formula & space group & case & method & remark & result \\
\hline
zinc-blende InP & F-43m & Cl migration by the interstitial mechanism, path: the lowest for long-range travel, charge +1 & DFT-r2SCAN & this method missed its lab check & diffusion barrier at -1.5% volume change under isotropic (hydrostatic) strain 1.130 eV; diffusion barrier at +1.5% volume change under isotropic (hydrostatic) strain 1.089 eV; minimum hopping barrier among orientations at ε$_{biaxial}$ = -2% in the (001) plane 1.092 eV; minimum hopping barrier among orientations at ε$_{biaxial}$ = +2% in the (001) plane 1.061 eV; minimum hopping barrier among orientations at ε = -1% under uniaxial stress σ ∥ [110] 1.115 eV; minimum hopping barrier among orientations at ε = +1% under uniaxial stress σ ∥ [110] 1.146 eV \\
rock-salt magnesium oxide & - & migration of the nickel interstitial, path: the lowest for long-range travel, charge 0 & DFT-r2SCAN & not checked against measurements & diffusion barrier at -1.5% volume change under isotropic (hydrostatic) strain 0.546 eV; diffusion barrier at +1.5% volume change under isotropic (hydrostatic) strain 0.567 eV; minimum hopping barrier among orientations at ε$_{biaxial}$ = -2% in the (001) plane 0.460 eV; minimum hopping barrier among orientations at ε$_{biaxial}$ = +2% in the (001) plane 0.722 eV; minimum hopping barrier among orientations at ε = -1% under uniaxial stress σ ∥ [110] 0.517 eV; minimum hopping barrier among orientations at ε = +1% under uniaxial stress σ ∥ [110] 0.669 eV \\
4H-silicon carbide & - & migration of the magnesium interstitial, path: the lowest for long-range travel within one plane, charge +2 & DFT-r2SCAN & not checked against measurements & diffusion barrier at -1.5% volume change under isotropic (hydrostatic) strain 2.589 eV; diffusion barrier at +1.5% volume change under isotropic (hydrostatic) strain 2.421 eV; diffusion barrier at -2% equibiaxial strain in the (001) plane 2.312 eV; diffusion barrier at +2% equibiaxial strain in the (001) plane 2.652 eV; minimum hopping barrier among orientations at ε = -1% under uniaxial stress σ ∥ [100] 2.440 eV; minimum hopping barrier among orientations at ε = +1% under uniaxial stress σ ∥ [100] 2.521 eV \\
zinc-blende gallium phosphide & - & migration of the hydrogen interstitial, path: the lowest for long-range travel, charge +1 & DFT-r2SCAN & not checked against measurements & diffusion barrier at -1.5% volume change under isotropic (hydrostatic) strain 0.717 eV; diffusion barrier at +1.5% volume change under isotropic (hydrostatic) strain 0.821 eV; minimum hopping barrier among orientations at ε$_{biaxial}$ = +2% in the (001) plane 0.825 eV; minimum hopping barrier among orientations at ε = -1% under uniaxial stress σ ∥ [110] 0.722 eV; minimum hopping barrier among orientations at ε = +1% under uniaxial stress σ ∥ [110] 0.797 eV \\
hafnium silicate & I4$_{1}$/amd, no. 141 & vacancy-mediated fluorine diffusion on the oxygen sublattice, path: the lowest for long-range travel, charge +1 & DFT-r2SCAN & a rival form or path lies close; not checked against measurements & diffusion barrier at -1.5% volume change under isotropic (hydrostatic) strain 4.148 eV; diffusion barrier at +1.5% volume change under isotropic (hydrostatic) strain 4.141 eV; diffusion barrier at -2% equibiaxial strain in the (001) plane 4.101 eV; diffusion barrier at +2% equibiaxial strain in the (001) plane 4.040 eV; minimum hopping barrier among orientations at ε = -1% under uniaxial stress σ ∥ [100] 4.175 eV; minimum hopping barrier among orientations at ε = +1% under uniaxial stress σ ∥ [100] 4.151 eV \\
zinc-blende SiGe & F-43m & F migration by the interstitial mechanism, an ordered alloy, path: the lowest for long-range travel, charge -1 & DFT-r2SCAN & not checked against measurements & diffusion barrier at -1.5% volume change under isotropic (hydrostatic) strain 0.918 eV; diffusion barrier at +1.5% volume change under isotropic (hydrostatic) strain 0.901 eV; minimum hopping barrier among orientations at ε$_{biaxial}$ = -2% in the (001) plane 0.851 eV; minimum hopping barrier among orientations at ε$_{biaxial}$ = +2% in the (001) plane 0.751 eV; minimum hopping barrier among orientations at ε = -1% under uniaxial stress σ ∥ [110] 0.885 eV; minimum hopping barrier among orientations at ε = +1% under uniaxial stress σ ∥ [110] 0.814 eV \\
cubic Sc2O3 & Ia-3 & Li migration by the interstitial mechanism, path: the lowest for long-range travel, charge +1 & DFT-r2SCAN & a rival form or path lies close; not checked against measurements & diffusion barrier at -1.5% volume change under isotropic (hydrostatic) strain 0.536 eV; diffusion barrier at +1.5% volume change under isotropic (hydrostatic) strain 0.532 eV; minimum hopping barrier among orientations at ε$_{biaxial}$ = -2% in the (001) plane 0.523 eV; minimum hopping barrier among orientations at ε$_{biaxial}$ = +2% in the (001) plane 0.518 eV; minimum hopping barrier among orientations at ε = -1% under uniaxial stress σ ∥ [110] 0.510 eV; minimum hopping barrier among orientations at ε = +1% under uniaxial stress σ ∥ [110] 0.519 eV \\
diamond cubic Si & Fd-3m & Zr migration by the interstitial mechanism, path: the lowest for long-range travel, charge +1 & DFT-r2SCAN & a change of spin could lower the barrier; this method missed its lab check & diffusion barrier at -1.5% volume change under isotropic (hydrostatic) strain 2.557 eV; diffusion barrier at +1.5% volume change under isotropic (hydrostatic) strain 2.414 eV; minimum hopping barrier among orientations at ε$_{biaxial}$ = -2% in the (001) plane 2.546 eV; minimum hopping barrier among orientations at ε$_{biaxial}$ = +2% in the (001) plane 2.276 eV; minimum hopping barrier among orientations at ε = -1% under uniaxial stress σ ∥ [110] 2.438 eV; minimum hopping barrier among orientations at ε = +1% under uniaxial stress σ ∥ [110] 2.384 eV \\
hexagonal gallium nitride & - & migration of the tungsten interstitial, path: the lowest for long-range travel within one plane, charge +3 & DFT-r2SCAN & a rival form or path lies close; the supercell may bias an open shell's anisotropy; not checked against measurements & diffusion barrier at -1.5% volume change under isotropic (hydrostatic) strain 1.288 eV; diffusion barrier at +1.5% volume change under isotropic (hydrostatic) strain 1.223 eV; diffusion barrier at +2% equibiaxial strain in the (001) plane 1.078 eV; minimum hopping barrier among orientations at ε = -1% under uniaxial stress σ ∥ [100] 1.209 eV; minimum hopping barrier among orientations at ε = +1% under uniaxial stress σ ∥ [100] 1.189 eV \\
IGZO & P2/m, no. 10 & migration of the nitrogen interstitial, with its cations ordered, path: the lowest for long-range travel along one line, charge -1 & DFT-r2SCAN & a rival form or path lies close; not checked against measurements & diffusion barrier at -1.5% volume change under isotropic (hydrostatic) strain 1.154 eV; diffusion barrier at +1.5% volume change under isotropic (hydrostatic) strain 1.157 eV; diffusion barrier at -2% equibiaxial strain in the (001) plane 0.911 eV; diffusion barrier at +2% equibiaxial strain in the (001) plane 1.276 eV; E$_{m}$ under [100] uniaxial stress at -1% strain 1.136 eV; E$_{m}$ under [100] uniaxial stress at +1% strain 1.174 eV \\
C & Fd-3m & Ar migration by the interstitial mechanism, path: the lowest for long-range travel, charge 0 & DFT-r2SCAN & a doubtful electronic state; this method missed its lab check & diffusion barrier at -1.5% volume change under isotropic (hydrostatic) strain 2.597 eV; diffusion barrier at +1.5% volume change under isotropic (hydrostatic) strain 2.495 eV; minimum hopping barrier among orientations at ε$_{biaxial}$ = -2% in the (001) plane 2.792 eV; minimum hopping barrier among orientations at ε$_{biaxial}$ = +2% in the (001) plane 2.469 eV; minimum hopping barrier among orientations at ε = -1% under uniaxial stress σ ∥ [110] 2.537 eV; minimum hopping barrier among orientations at ε = +1% under uniaxial stress σ ∥ [110] 2.367 eV \\
baddeleyite-type hafnia & - & migration of the indium interstitial, path: the lowest for long-range travel within one plane, charge +1 & DFT-r2SCAN & a rival form or path lies close; not checked against measurements & diffusion barrier at -1.5% volume change under isotropic (hydrostatic) strain 2.251 eV; diffusion barrier at +1.5% volume change under isotropic (hydrostatic) strain 2.053 eV; diffusion barrier at -2% equibiaxial strain in the (001) plane 2.461 eV; diffusion barrier at +2% equibiaxial strain in the (001) plane 1.809 eV; E$_{m}$ under [100] uniaxial stress at -1% strain 2.228 eV; E$_{m}$ under [100] uniaxial stress at +1% strain 2.104 eV \\
diamond-cubic Ge & Fd-3m & Zr migration by the interstitial mechanism, path: the lowest for long-range travel, charge +2 & DFT-r2SCAN & this method missed its lab check & diffusion barrier at -1.5% volume change under isotropic (hydrostatic) strain 1.644 eV; diffusion barrier at +1.5% volume change under isotropic (hydrostatic) strain 1.483 eV; minimum hopping barrier among orientations at ε$_{biaxial}$ = -2% in the (001) plane 1.667 eV; minimum hopping barrier among orientations at ε$_{biaxial}$ = +2% in the (001) plane 1.408 eV; minimum hopping barrier among orientations at ε = -1% under uniaxial stress σ ∥ [110] 1.589 eV; minimum hopping barrier among orientations at ε = +1% under uniaxial stress σ ∥ [110] 1.524 eV \\
baddeleyite (zirconium dioxide) & - & migration of the gallium interstitial, path: the lowest for long-range travel within one plane, charge +3 & DFT-r2SCAN & a rival form or path lies close; not checked against measurements & diffusion barrier at -1.5% volume change under isotropic (hydrostatic) strain 2.339 eV; diffusion barrier at +1.5% volume change under isotropic (hydrostatic) strain 2.227 eV; diffusion barrier at -2% equibiaxial strain in the (001) plane 2.446 eV; diffusion barrier at +2% equibiaxial strain in the (001) plane 2.071 eV; E$_{m}$ under [100] uniaxial stress at -1% strain 2.236 eV; E$_{m}$ under [100] uniaxial stress at +1% strain 2.337 eV \\
MnP-type NiSi & Pnma & Pd migration by the vacancy mechanism, path: the lowest for long-range travel, on Ni's site, paired with a vacancy of Ni & DFT-PBEsol & a rival form or path lies close; not checked against measurements & diffusion barrier at -1.5% volume change under isotropic (hydrostatic) strain 2.625 eV; diffusion barrier at +1.5% volume change under isotropic (hydrostatic) strain 2.470 eV; diffusion barrier at -2% equibiaxial strain in the (001) plane 2.521 eV; diffusion barrier at +2% equibiaxial strain in the (001) plane 2.416 eV; E$_{m}$ under [100] uniaxial stress at -1% strain 2.503 eV; E$_{m}$ under [100] uniaxial stress at +1% strain 2.565 eV \\
Mo & Im-3m & Ag migration by the vacancy mechanism, path: the lowest for long-range travel, on Mo's site, paired with a vacancy of Mo & DFT-PBEsol & this method missed its lab check & diffusion barrier at -1.5% volume change under isotropic (hydrostatic) strain 1.340 eV; diffusion barrier at +1.5% volume change under isotropic (hydrostatic) strain 1.329 eV; minimum hopping barrier among orientations at ε$_{biaxial}$ = -2% in the (110) plane 1.231 eV; minimum hopping barrier among orientations at ε$_{biaxial}$ = +2% in the (110) plane 1.256 eV; minimum hopping barrier among orientations at ε = -1% under uniaxial stress σ ∥ [100] 1.320 eV; minimum hopping barrier among orientations at ε = +1% under uniaxial stress σ ∥ [100] 1.322 eV \\